Relaxed structures from a DFT study of O on C's site at the Si core of the basal 90° Shockley partial in SiC (P63mc)

They can include metastable forms and reference structures, such as a clean host or a free molecule. Learned potentials proposed many of the starting structures, and made any amorphous part.

The defect in the dipole's cell (C447OSi448, charge +1, net moment 1 μB), relaxed in r2SCAN:
896
Lattice="19.5304 -20.1947 -1.4829 17.7455 20.1947 1.5496 0 0 12.3107" pbc="T T T"
C 7.012 -2.979 -0.084
Si 5.335 -2.253 -0.101
C 19.105 -17.969 -0.025
Si 20.906 -17.344 -0.029
C 15.687 -15.428 -0.004
C 20.985 -15.45 -0.006
Si 17.465 -14.801 -0.002
Si 22.779 -14.825 -0.001
C 17.499 -12.909 0.017
C 22.816 -12.919 0.024
Si 15.736 -12.277 0.018
Si 21.043 -12.285 0.023
Si 26.39 -12.313 0.046
C 10.429 -10.419 0.024
C 15.736 -10.399 0.034
C 21.053 -10.389 0.04
Si 13.963 -9.78 0.034
Si 19.273 -9.759 0.041
Si 24.62 -9.745 0.048
C 8.649 -7.953 0.005
Si 10.421 -7.357 0.038
C 31.814 -5.311 0.035
Si 6.936 -4.853 -0.032
Si 28.183 -4.582 0.043
C 33.732 -2.808 0.008
C 28.187 -2.549 0.026
Si 31.968 -2.156 -0.011
C 26.4 -10.393 0.051
C 13.941 -7.902 0.051
C 19.251 -7.863 0.059
C 24.618 -7.825 0.061
C 29.974 -7.82 0.053
Si 15.696 -7.259 0.06
Si 21.022 -7.229 0.063
Si 26.401 -7.175 0.062
C 10.413 -5.509 0.062
C 15.644 -5.376 0.083
C 20.969 -5.337 0.081
C 26.388 -5.243 0.074
Si 12.139 -4.819 0.084
Si 17.391 -4.727 0.086
Si 22.736 -4.691 0.086
C 12.084 -2.934 0.131
C 17.276 -2.835 0.108
C 22.619 -2.797 0.109
Si 15.48 -2.219 0.12
Si 20.787 -2.185 0.107
Si 26.2 -2.056 0.105
C 15.253 -0.333 0.147
C 20.569 -0.302 0.124
Si 18.763 0.324 0.12
Si 10.321 -2.408 0.156
C 25.8 -0.214 0.215
Si 13.425 0.279 0.195
Si 24.017 0.374 0.159
C 9.897 -0.574 0.453
C 8.31 -0.558 1.101
C 4.439 -2.875 1.45
Si 7.891 -2.392 1.442
C 2.933 -0.317 1.417
Si 4.762 0.293 1.368
C 4.939 2.185 1.433
Si 6.78 2.769 1.44
Si 18.254 -17.329 1.518
C 23.658 -15.469 1.534
C 18.33 -15.44 1.534
Si 14.836 -14.776 1.539
Si 20.114 -14.81 1.537
Si 7.768 -7.351 1.538
C 7.78 -5.495 1.521
Si 2.717 -2.213 1.455
Si 34.677 -2.186 1.539
C 34.885 -0.291 1.51
Si 36.693 0.335 1.512
Si 31.511 0.402 1.522
C 31.579 2.264 1.523
Si 33.371 2.885 1.53
Si 28.166 3.01 1.524
C 6.821 4.678 1.495
C 28.182 4.855 1.544
Si 29.948 5.446 1.546
Si 10.431 10.438 1.544
C 15.801 12.311 1.533
C 21.101 12.284 1.535
Si 17.587 12.931 1.53
Si 22.873 12.887 1.535
Si 12.244 12.973 1.532
C 17.646 14.825 1.51
C 22.91 14.763 1.512
Si 14.104 15.484 1.511
Si 19.439 15.452 1.504
C 19.556 17.35 1.474
Si 17.815 17.996 1.478
C 14.857 -12.897 1.554
C 20.152 -12.912 1.557
C 25.489 -12.943 1.577
Si 13.092 -12.273 1.555
Si 18.384 -12.282 1.559
Si 23.714 -12.293 1.568
C 13.088 -10.409 1.569
C 18.389 -10.394 1.576
C 23.726 -10.386 1.583
Si 11.313 -9.807 1.566
Si 16.613 -9.765 1.577
Si 21.943 -9.753 1.583
Si 27.292 -9.747 1.594
C 11.302 -7.947 1.577
C 16.588 -7.876 1.596
C 21.93 -7.848 1.599
C 27.297 -7.813 1.599
Si 13.054 -7.298 1.592
Si 18.351 -7.242 1.601
Si 23.707 -7.207 1.603
Si 29.081 -7.177 1.591
C 13.019 -5.425 1.618
C 18.295 -5.355 1.621
C 23.669 -5.305 1.619
C 29.097 -5.229 1.583
Si 9.543 -4.918 1.602
Si 14.752 -4.752 1.626
Si 20.052 -4.713 1.624
Si 30.931 -4.668 1.572
Si 25.445 -4.638 1.621
C 19.933 -2.82 1.644
C 25.355 -2.737 1.649
C 30.999 -2.741 1.55
Si 18.122 -2.201 1.647
Si 29.207 -2.154 1.557
O 29.853 -0.234 1.649
C 10.509 2.086 1.648
C 15.935 2.203 1.645
C 21.245 2.231 1.634
C 26.45 2.364 1.611
Si 12.303 2.77 1.645
Si 17.697 2.838 1.633
Si 22.981 2.88 1.63
C 12.236 4.674 1.603
C 17.613 4.727 1.605
C 22.919 4.762 1.601
Si 8.627 5.288 1.561
Si 14.019 5.332 1.6
Si 19.376 5.366 1.6
Si 24.661 5.432 1.59
C 8.636 7.222 1.555
C 13.991 7.241 1.577
C 19.338 7.259 1.579
C 24.642 7.3 1.575
C 29.954 7.313 1.563
Si 12.204 7.865 1.569
Si 17.558 7.88 1.576
Si 22.867 7.895 1.575
Si 28.18 7.92 1.564
C 12.207 9.781 1.552
C 17.551 9.772 1.556
C 22.857 9.766 1.56
Si 15.777 10.407 1.552
Si 21.089 10.397 1.555
Si 26.398 10.379 1.565
C 9.558 -3.088 1.666
C 14.651 -2.86 1.657
Si 12.867 -2.26 1.679
Si 23.48 -2.152 1.651
C 17.916 -0.316 1.661
C 23.214 -0.278 1.694
Si 16.102 0.309 1.677
Si 21.412 0.34 1.666
Si 26.698 0.506 1.745
C 12.576 -0.377 1.761
Si 10.705 0.186 1.892
Si 7.494 0.207 2.748
C 5.621 -0.359 2.879
Si 28.866 0.529 2.903
Si 20.907 -17.343 3.05
Si 6.936 -4.853 3.045
C 7.012 -2.98 2.994
Si 5.335 -2.253 2.976
C 32.284 -0.265 3.039
Si 2.079 0.322 2.966
C 7.686 2.106 2.969
C 2.243 2.214 2.988
C 29.024 2.368 3.04
Si 4.059 2.828 2.98
Si 5.932 5.334 3.035
C 20.291 14.808 3.047
Si 22.073 15.422 3.043
Si 16.784 15.464 3.046
C 16.898 17.363 3.023
C 19.108 -17.969 3.054
C 15.692 -15.424 3.073
C 20.986 -15.45 3.072
Si 17.467 -14.799 3.077
Si 22.779 -14.825 3.077
C 17.5 -12.908 3.095
C 22.816 -12.919 3.101
Si 15.737 -12.275 3.096
Si 21.043 -12.285 3.1
Si 26.39 -12.313 3.124
C 10.429 -10.418 3.101
C 15.736 -10.398 3.112
C 21.053 -10.389 3.118
C 26.4 -10.393 3.129
Si 13.963 -9.78 3.112
Si 19.273 -9.759 3.119
Si 24.62 -9.746 3.126
C 8.649 -7.953 3.083
C 13.941 -7.902 3.129
C 19.251 -7.863 3.136
C 24.618 -7.826 3.139
C 29.975 -7.821 3.131
Si 10.421 -7.357 3.115
Si 15.696 -7.259 3.137
Si 21.022 -7.23 3.141
Si 26.4 -7.177 3.141
C 10.413 -5.509 3.139
C 31.817 -5.311 3.112
Si 28.183 -4.591 3.126
C 33.745 -2.814 3.084
C 28.187 -2.586 3.101
Si 31.99 -2.153 3.09
Si 34.075 0.352 3.059
C 34.212 2.24 3.066
Si 9.545 2.693 3.139
Si 30.777 2.947 3.072
C 9.528 4.628 3.118
C 14.934 4.711 3.145
C 20.273 4.738 3.142
C 25.549 4.82 3.123
C 30.814 4.812 3.082
Si 11.32 5.297 3.132
Si 16.707 5.354 3.14
Si 22.027 5.383 3.136
Si 27.3 5.462 3.09
C 11.311 7.222 3.11
C 16.67 7.253 3.117
C 21.995 7.268 3.117
C 27.295 7.321 3.1
Si 9.531 7.866 3.095
Si 14.884 7.873 3.113
Si 20.218 7.884 3.114
Si 25.519 7.912 3.109
C 9.537 9.792 3.084
C 14.882 9.774 3.094
C 20.208 9.768 3.097
C 25.512 9.771 3.104
Si 13.106 10.416 3.088
Si 18.439 10.404 3.092
Si 23.738 10.386 3.097
C 13.128 12.331 3.073
C 18.459 12.3 3.072
C 23.74 12.258 3.079
Si 14.923 12.943 3.069
Si 20.236 12.918 3.07
C 14.979 14.842 3.051
C 15.644 -5.376 3.161
C 20.969 -5.338 3.158
C 26.387 -5.248 3.152
Si 12.139 -4.819 3.161
Si 17.391 -4.728 3.164
Si 22.737 -4.691 3.163
C 12.084 -2.934 3.208
C 17.275 -2.836 3.185
C 22.621 -2.798 3.186
Si 10.32 -2.408 3.234
Si 15.479 -2.219 3.197
Si 20.789 -2.186 3.184
Si 26.22 -2.065 3.19
C 15.252 -0.334 3.224
C 20.574 -0.304 3.2
Si 18.765 0.324 3.196
Si 24.067 0.375 3.227
C 13.243 2.171 3.197
C 18.603 2.216 3.175
C 23.872 2.26 3.168
Si 15.017 2.819 3.179
Si 20.353 2.853 3.168
Si 25.578 2.956 3.151
C 25.895 -0.207 3.293
Si 13.425 0.279 3.273
C 9.897 -0.574 3.53
C 8.309 -0.558 4.179
C 29.667 -0.201 4.438
Si 4.762 0.294 4.446
C 4.439 -2.875 4.528
Si 7.891 -2.392 4.52
Si 2.717 -2.213 4.533
C 2.933 -0.317 4.496
C 4.939 2.185 4.511
Si 6.779 2.769 4.517
C 18.01 19.892 4.533
Si 18.251 -17.33 4.596
C 23.658 -15.469 4.612
C 18.33 -15.44 4.612
Si 14.835 -14.775 4.615
Si 20.113 -14.81 4.614
C 14.857 -12.895 4.632
C 20.152 -12.912 4.635
Si 13.092 -12.272 4.633
Si 18.384 -12.281 4.637
Si 23.714 -12.293 4.646
C 13.088 -10.408 4.647
Si 11.313 -9.807 4.644
Si 7.768 -7.351 4.615
C 7.78 -5.495 4.599
C 31.012 -2.76 4.628
Si 34.682 -2.187 4.621
Si 29.23 -2.054 4.616
C 34.897 -0.293 4.598
Si 36.698 0.334 4.596
Si 31.445 0.391 4.557
C 31.596 2.275 4.598
Si 33.371 2.887 4.608
Si 28.167 3.015 4.608
C 6.821 4.678 4.573
C 28.183 4.86 4.616
Si 8.627 5.288 4.639
Si 29.949 5.451 4.625
C 8.637 7.222 4.633
C 24.644 7.297 4.649
C 29.954 7.317 4.64
Si 12.204 7.864 4.647
Si 28.18 7.92 4.641
C 12.207 9.78 4.629
C 17.551 9.772 4.634
C 22.857 9.765 4.638
Si 10.431 10.437 4.623
Si 15.777 10.407 4.629
Si 21.089 10.397 4.632
Si 26.397 10.38 4.642
C 15.801 12.311 4.611
C 21.101 12.283 4.612
Si 17.587 12.931 4.608
Si 22.873 12.887 4.613
Si 12.245 12.973 4.61
C 17.647 14.825 4.588
C 22.91 14.763 4.59
Si 14.109 15.482 4.589
Si 19.439 15.452 4.582
C 19.557 17.349 4.552
Si 17.817 17.995 4.556
C 25.489 -12.943 4.655
C 18.389 -10.394 4.654
C 23.726 -10.387 4.66
Si 16.613 -9.765 4.655
Si 21.943 -9.753 4.66
Si 27.292 -9.747 4.671
C 11.302 -7.947 4.654
C 16.588 -7.876 4.673
C 21.929 -7.849 4.677
C 27.297 -7.815 4.677
Si 13.054 -7.299 4.67
Si 18.351 -7.243 4.678
Si 23.707 -7.208 4.681
Si 29.081 -7.174 4.671
C 13.019 -5.426 4.696
C 18.295 -5.355 4.698
C 23.668 -5.307 4.696
C 29.098 -5.233 4.661
Si 9.543 -4.918 4.679
Si 14.752 -4.753 4.704
Si 20.052 -4.714 4.701
Si 30.932 -4.663 4.653
Si 25.445 -4.642 4.7
C 9.558 -3.088 4.744
C 14.651 -2.86 4.735
C 19.932 -2.821 4.72
C 25.358 -2.74 4.724
Si 18.122 -2.201 4.724
Si 23.486 -2.154 4.726
C 17.915 -0.316 4.736
Si 21.422 0.34 4.735
C 10.509 2.086 4.726
C 15.935 2.202 4.722
C 21.25 2.23 4.708
C 26.433 2.388 4.699
Si 12.303 2.77 4.723
Si 17.697 2.838 4.709
Si 22.987 2.877 4.703
C 12.236 4.674 4.68
C 17.612 4.727 4.682
C 22.921 4.76 4.676
Si 14.019 5.332 4.678
Si 19.376 5.366 4.677
Si 24.663 5.427 4.661
C 13.991 7.241 4.655
C 19.338 7.259 4.656
Si 17.558 7.88 4.653
Si 22.868 7.894 4.651
Si 12.867 -2.26 4.757
C 12.576 -0.377 4.839
C 23.237 -0.276 4.758
Si 16.102 0.309 4.753
Si 26.638 0.545 4.911
Si 10.704 0.186 4.969
Si 7.494 0.207 5.826
Si 28.837 0.55 5.915
C 5.62 -0.359 5.957
Si 2.079 0.322 6.046
C 7.686 2.106 6.047
C 19.105 -17.969 6.132
Si 20.905 -17.344 6.128
C 20.985 -15.45 6.15
Si 6.936 -4.853 6.123
C 7.012 -2.979 6.072
Si 5.335 -2.253 6.054
C 32.252 -0.264 6.101
Si 34.05 0.351 6.129
C 2.243 2.214 6.067
C 34.21 2.239 6.143
C 29.011 2.394 6.127
Si 4.059 2.828 6.058
Si 30.77 2.946 6.141
Si 5.932 5.334 6.113
C 18.458 12.3 6.15
Si 14.923 12.943 6.148
Si 20.236 12.918 6.147
C 14.979 14.841 6.131
C 20.291 14.808 6.125
Si 22.073 15.422 6.12
Si 16.785 15.464 6.124
C 16.902 17.362 6.101
C 15.689 -15.426 6.15
Si 17.465 -14.8 6.154
Si 22.778 -14.825 6.154
C 17.5 -12.908 6.172
C 22.816 -12.92 6.179
Si 15.737 -12.276 6.174
Si 21.043 -12.285 6.178
Si 26.39 -12.313 6.201
C 10.428 -10.418 6.179
C 15.736 -10.398 6.19
C 21.053 -10.39 6.195
C 26.4 -10.394 6.207
Si 13.963 -9.78 6.19
Si 19.272 -9.759 6.197
Si 24.62 -9.747 6.204
C 8.648 -7.953 6.16
C 13.941 -7.902 6.207
C 19.251 -7.863 6.214
C 24.617 -7.828 6.217
C 29.974 -7.822 6.21
Si 10.42 -7.358 6.193
Si 15.696 -7.259 6.215
Si 21.022 -7.23 6.218
Si 26.399 -7.177 6.219
C 10.413 -5.509 6.217
C 15.644 -5.376 6.238
C 20.968 -5.338 6.236
C 26.385 -5.253 6.229
C 31.816 -5.316 6.192
Si 12.139 -4.819 6.239
Si 17.391 -4.728 6.241
Si 22.736 -4.692 6.239
Si 28.179 -4.576 6.198
C 33.743 -2.812 6.162
C 28.174 -2.6 6.167
Si 31.98 -2.151 6.158
C 18.602 2.216 6.25
C 23.864 2.261 6.249
Si 9.545 2.693 6.217
Si 20.352 2.853 6.242
Si 25.565 2.972 6.234
C 9.528 4.628 6.196
C 14.934 4.711 6.223
C 20.273 4.738 6.218
C 25.545 4.831 6.203
C 30.813 4.815 6.159
Si 11.32 5.297 6.21
Si 16.708 5.354 6.217
Si 22.027 5.383 6.211
Si 27.299 5.464 6.167
C 11.311 7.222 6.188
C 16.671 7.253 6.195
C 21.995 7.268 6.193
C 27.296 7.322 6.177
Si 9.531 7.866 6.173
Si 14.884 7.873 6.191
Si 20.219 7.884 6.191
Si 25.519 7.912 6.185
C 9.538 9.792 6.162
C 14.882 9.774 6.171
C 20.208 9.768 6.174
C 25.512 9.772 6.181
Si 13.106 10.416 6.166
Si 18.439 10.404 6.17
Si 23.738 10.386 6.174
C 13.128 12.331 6.151
C 23.74 12.259 6.157
C 12.084 -2.934 6.286
C 17.276 -2.835 6.262
C 22.62 -2.798 6.259
Si 10.32 -2.408 6.311
Si 15.479 -2.219 6.275
Si 20.789 -2.186 6.258
Si 26.223 -2.072 6.27
C 15.252 -0.334 6.302
C 20.573 -0.303 6.268
Si 18.764 0.324 6.269
Si 24.042 0.372 6.317
C 13.243 2.171 6.274
Si 15.017 2.819 6.257
C 25.842 -0.218 6.407
Si 13.425 0.279 6.35
C 9.897 -0.574 6.608
C 8.31 -0.558 7.256
C 29.617 -0.193 7.497
Si 4.762 0.294 7.525
C 4.439 -2.875 7.606
Si 7.891 -2.392 7.598
Si 2.716 -2.213 7.612
C 2.933 -0.318 7.576
Si 31.41 0.388 7.617
C 4.939 2.185 7.589
Si 6.779 2.769 7.595
C 19.558 17.349 7.63
Si 17.817 17.995 7.635
C 18.012 19.892 7.616
Si 18.247 -17.332 7.672
C 23.658 -15.47 7.689
C 18.328 -15.442 7.69
Si 14.832 -14.777 7.691
Si 20.112 -14.811 7.692
C 14.856 -12.897 7.709
C 20.152 -12.912 7.713
C 25.489 -12.943 7.733
Si 13.091 -12.273 7.711
Si 18.384 -12.282 7.714
Si 23.713 -12.294 7.723
C 13.087 -10.409 7.725
C 18.389 -10.394 7.732
C 23.726 -10.387 7.738
Si 11.313 -9.808 7.722
Si 16.613 -9.765 7.733
Si 21.942 -9.754 7.738
Si 27.292 -9.746 7.749
C 11.302 -7.947 7.732
Si 7.768 -7.351 7.693
Si 13.054 -7.299 7.748
Si 29.079 -7.17 7.747
C 7.78 -5.495 7.677
C 29.093 -5.232 7.737
Si 30.926 -4.66 7.727
C 31 -2.758 7.701
Si 34.676 -2.186 7.696
Si 29.209 -2.051 7.673
C 34.883 -0.292 7.672
Si 36.689 0.334 7.672
C 31.586 2.273 7.672
Si 33.362 2.883 7.682
Si 28.16 3.021 7.682
C 6.821 4.678 7.651
C 28.177 4.866 7.698
Si 8.627 5.288 7.717
Si 24.657 5.438 7.738
Si 29.947 5.451 7.701
C 8.637 7.222 7.711
C 13.992 7.241 7.733
C 19.339 7.259 7.734
C 24.641 7.304 7.726
C 29.954 7.317 7.719
Si 12.204 7.865 7.725
Si 17.558 7.88 7.731
Si 22.867 7.896 7.729
Si 28.179 7.921 7.718
C 12.207 9.78 7.707
C 17.551 9.772 7.712
C 22.856 9.767 7.715
Si 10.431 10.438 7.7
Si 15.777 10.407 7.707
Si 21.089 10.398 7.71
Si 26.397 10.379 7.719
C 15.801 12.31 7.689
C 21.1 12.284 7.69
Si 17.587 12.931 7.686
Si 22.873 12.887 7.691
Si 12.244 12.973 7.689
C 17.647 14.824 7.666
C 22.91 14.763 7.668
Si 14.105 15.483 7.667
Si 19.439 15.452 7.66
C 16.588 -7.876 7.751
C 21.928 -7.849 7.754
C 27.297 -7.815 7.754
Si 18.351 -7.243 7.756
Si 23.706 -7.209 7.758
C 13.019 -5.426 7.774
C 18.295 -5.355 7.776
C 23.665 -5.309 7.774
Si 9.543 -4.918 7.757
Si 14.752 -4.752 7.782
Si 20.052 -4.713 7.779
Si 25.442 -4.646 7.775
C 9.558 -3.088 7.822
C 14.651 -2.86 7.812
C 19.933 -2.82 7.797
C 25.347 -2.746 7.801
Si 12.867 -2.26 7.835
Si 18.123 -2.201 7.801
Si 23.477 -2.155 7.802
C 17.917 -0.315 7.812
C 23.196 -0.279 7.833
Si 16.103 0.309 7.83
Si 21.402 0.34 7.81
C 10.509 2.086 7.803
C 15.936 2.203 7.8
C 21.24 2.231 7.784
C 26.424 2.392 7.776
Si 12.303 2.77 7.801
Si 17.697 2.838 7.786
Si 22.974 2.881 7.778
C 12.236 4.674 7.758
C 17.613 4.727 7.76
C 22.917 4.763 7.753
Si 14.02 5.332 7.756
Si 19.377 5.366 7.754
C 12.576 -0.377 7.917
Si 10.705 0.186 8.047
Si 26.601 0.546 7.996
Si 7.494 0.208 8.904
C 5.621 -0.359 9.034
Si 28.803 0.546 8.994
C 7.013 -2.98 9.15
Si 5.335 -2.253 9.132
Si 2.075 0.322 9.124
C 7.686 2.106 9.124
C 2.241 2.214 9.144
Si 4.058 2.827 9.136
C 19.101 -17.97 9.209
Si 20.903 -17.344 9.205
C 20.984 -15.451 9.227
C 15.688 -15.428 9.227
Si 17.463 -14.801 9.231
Si 22.778 -14.826 9.232
C 17.499 -12.909 9.25
C 8.648 -7.953 9.238
Si 6.936 -4.853 9.201
C 33.736 -2.811 9.238
C 28.165 -2.595 9.248
Si 31.971 -2.151 9.226
C 32.227 -0.263 9.176
Si 34.032 0.351 9.201
C 34.205 2.238 9.219
C 29.001 2.391 9.203
Si 30.762 2.942 9.212
C 30.81 4.812 9.237
Si 5.931 5.334 9.191
Si 27.295 5.468 9.244
C 9.537 9.792 9.239
C 14.882 9.774 9.249
Si 13.106 10.416 9.244
Si 18.439 10.404 9.247
C 13.128 12.33 9.229
C 18.458 12.3 9.228
C 23.74 12.259 9.234
Si 14.922 12.943 9.225
Si 20.236 12.918 9.225
C 14.978 14.841 9.208
C 20.291 14.808 9.203
Si 22.073 15.422 9.198
Si 16.783 15.465 9.202
C 16.899 17.363 9.179
C 22.815 -12.92 9.257
Si 15.736 -12.278 9.251
Si 21.042 -12.285 9.256
Si 26.39 -12.313 9.279
C 10.429 -10.419 9.257
C 15.736 -10.399 9.268
C 21.053 -10.39 9.273
C 26.4 -10.393 9.285
Si 13.963 -9.78 9.268
Si 19.272 -9.76 9.274
Si 24.619 -9.746 9.281
C 13.941 -7.902 9.285
C 19.251 -7.863 9.292
C 24.616 -7.828 9.294
C 29.973 -7.82 9.287
Si 10.421 -7.358 9.271
Si 15.696 -7.259 9.293
Si 21.022 -7.23 9.296
Si 26.398 -7.177 9.295
C 10.413 -5.509 9.295
C 15.644 -5.376 9.316
C 20.968 -5.338 9.314
C 26.383 -5.253 9.306
C 31.814 -5.315 9.268
Si 12.139 -4.819 9.317
Si 17.391 -4.727 9.319
Si 22.735 -4.692 9.318
Si 28.175 -4.573 9.271
C 17.277 -2.835 9.34
C 22.618 -2.797 9.34
Si 20.787 -2.184 9.338
Si 26.207 -2.074 9.342
Si 18.761 0.324 9.349
C 18.6 2.216 9.329
C 23.849 2.264 9.321
Si 9.545 2.693 9.295
Si 15.017 2.819 9.334
Si 20.35 2.853 9.322
Si 25.544 2.988 9.301
C 9.528 4.628 9.274
C 14.934 4.711 9.3
C 20.273 4.739 9.297
C 25.538 4.842 9.277
Si 11.32 5.297 9.287
Si 16.708 5.354 9.295
Si 22.027 5.384 9.29
C 11.311 7.222 9.265
C 16.671 7.253 9.273
C 21.995 7.269 9.271
C 27.295 7.325 9.256
Si 9.531 7.866 9.25
Si 14.885 7.873 9.268
Si 20.219 7.884 9.27
Si 25.518 7.913 9.265
C 20.207 9.768 9.252
C 25.511 9.772 9.259
Si 23.737 10.386 9.252
C 12.084 -2.934 9.364
Si 10.321 -2.408 9.389
Si 15.48 -2.219 9.353
C 15.254 -0.333 9.379
C 20.566 -0.302 9.351
Si 13.426 0.279 9.428
Si 23.998 0.372 9.381
C 13.244 2.171 9.352
C 25.773 -0.225 9.453
C 9.897 -0.574 9.686
C 8.31 -0.558 10.334
C 29.623 -0.203 10.588
Si 4.762 0.293 10.601
C 4.439 -2.875 10.683
Si 7.891 -2.392 10.675
Si 2.716 -2.213 10.688
Si 29.214 -2.051 10.745
C 2.933 -0.318 10.651
C 34.865 -0.291 10.749
Si 36.682 0.335 10.749
Si 31.399 0.393 10.7
C 4.939 2.185 10.666
C 31.585 2.27 10.747
Si 6.779 2.769 10.673
Si 28.141 3.025 10.744
C 6.821 4.678 10.728
C 17.646 14.825 10.744
C 22.91 14.763 10.746
Si 14.102 15.484 10.743
Si 19.438 15.452 10.737
C 19.556 17.35 10.708
Si 17.814 17.996 10.712
C 18.004 19.892 10.693
Si 18.248 -17.331 10.75
C 23.658 -15.47 10.767
C 18.327 -15.442 10.767
Si 14.831 -14.782 10.769
Si 20.112 -14.811 10.77
C 14.855 -12.901 10.787
C 20.151 -12.913 10.791
C 25.489 -12.943 10.811
Si 13.091 -12.274 10.788
Si 18.383 -12.282 10.792
Si 23.713 -12.293 10.801
C 13.088 -10.409 10.803
C 18.389 -10.394 10.809
C 23.726 -10.386 10.816
Si 11.313 -9.808 10.799
Si 16.613 -9.765 10.811
Si 21.943 -9.753 10.816
Si 27.292 -9.746 10.827
C 11.302 -7.947 10.81
C 16.588 -7.876 10.829
C 21.929 -7.849 10.832
C 27.297 -7.814 10.832
Si 7.768 -7.351 10.771
Si 13.054 -7.299 10.825
Si 18.351 -7.242 10.834
Si 23.706 -7.208 10.835
Si 29.079 -7.171 10.824
C 7.781 -5.495 10.754
C 29.092 -5.225 10.815
Si 9.543 -4.918 10.835
Si 30.927 -4.661 10.801
C 31 -2.758 10.777
Si 34.67 -2.187 10.771
C 26.392 2.421 10.839
Si 33.361 2.883 10.757
C 12.236 4.674 10.836
C 17.613 4.727 10.838
C 22.918 4.763 10.833
C 28.174 4.867 10.778
Si 8.627 5.288 10.794
Si 14.02 5.332 10.833
Si 19.377 5.366 10.833
Si 24.659 5.433 10.822
Si 29.946 5.446 10.779
C 8.637 7.222 10.788
C 13.991 7.241 10.81
C 19.339 7.259 10.812
C 24.642 7.301 10.808
C 29.954 7.314 10.797
Si 12.204 7.865 10.802
Si 17.558 7.88 10.809
Si 22.867 7.895 10.808
Si 28.179 7.919 10.798
C 12.207 9.781 10.785
C 17.551 9.772 10.79
C 22.856 9.766 10.793
Si 10.43 10.439 10.778
Si 15.777 10.407 10.785
Si 21.089 10.397 10.788
Si 26.397 10.379 10.798
C 15.801 12.311 10.767
C 21.101 12.284 10.768
Si 17.587 12.931 10.763
Si 22.873 12.887 10.768
Si 12.244 12.974 10.765
C 13.019 -5.425 10.851
C 18.295 -5.355 10.854
C 23.666 -5.307 10.852
Si 14.752 -4.752 10.859
Si 20.052 -4.713 10.857
Si 25.442 -4.643 10.852
C 9.558 -3.088 10.899
C 14.651 -2.86 10.89
C 19.933 -2.819 10.876
C 25.348 -2.745 10.881
Si 12.867 -2.26 10.912
Si 18.122 -2.2 10.88
Si 23.474 -2.151 10.882
C 17.916 -0.315 10.893
C 23.193 -0.275 10.92
Si 16.102 0.31 10.909
Si 21.399 0.34 10.895
C 10.509 2.086 10.881
C 15.935 2.203 10.878
C 21.241 2.231 10.866
Si 12.303 2.77 10.878
Si 17.697 2.838 10.865
Si 22.976 2.881 10.861
C 12.576 -0.377 10.994
Si 26.502 0.564 10.984
Si 10.705 0.186 11.125
Si 28.605 0.604 11.879
Si 7.494 0.208 11.981
C 5.621 -0.359 12.112
Si 2.077 0.322 12.199
C 7.686 2.106 12.202
C 2.242 2.214 12.221
Si 4.058 2.827 12.213
C 32.193 -0.264 12.272
Si 34.036 0.354 12.286
C 34.201 2.239 12.298
C 29 2.37 12.274
Si 30.762 2.927 12.282
C 30.808 4.798 12.316
Si 5.932 5.334 12.268
Si 27.297 5.464 12.328
C 11.31 7.222 12.343
C 21.995 7.268 12.35
C 27.295 7.322 12.336
Si 9.531 7.866 12.328
Si 14.884 7.873 12.346
Si 20.218 7.884 12.348
Si 25.518 7.912 12.344
C 9.537 9.792 12.317
C 14.882 9.774 12.327
C 20.208 9.768 12.33
C 25.512 9.771 12.338
Si 13.106 10.417 12.321
Si 18.439 10.404 12.325
Si 23.738 10.386 12.33
C 13.127 12.332 12.307
C 18.459 12.3 12.305
C 23.74 12.258 12.312
Si 14.922 12.944 12.303
Si 20.236 12.918 12.303
C 14.977 14.843 12.286
C 20.291 14.808 12.281
Si 22.073 15.422 12.276
Si 16.782 15.465 12.279
C 16.894 17.365 12.257
C 13.244 2.171 12.43
C 18.601 2.216 12.408
C 23.857 2.263 12.406
Si 9.545 2.693 12.372
Si 15.017 2.819 12.412
Si 20.351 2.853 12.402
Si 25.559 2.973 12.393
C 9.528 4.628 12.351
C 14.934 4.711 12.378
C 20.273 4.739 12.376
C 25.543 4.831 12.366
Si 11.32 5.297 12.365
Si 16.708 5.354 12.373
Si 22.027 5.384 12.37
C 16.671 7.253 12.351
C 18.008 19.892 13.765
